When an In–Nb defect pair (In_Hf–Nb_Hf) in monoclinic HfO2 (spin-1/2 center with charge -1 and roughly C1 symmetry) is calculated with HSE, the net spin on all the Hf atoms is 0.03 electrons, the net spin on all the In atoms is 0.00 electrons, the net spin on all the Nb atoms is 0.77 electrons and the net spin on all the O atoms is 0.19 electrons.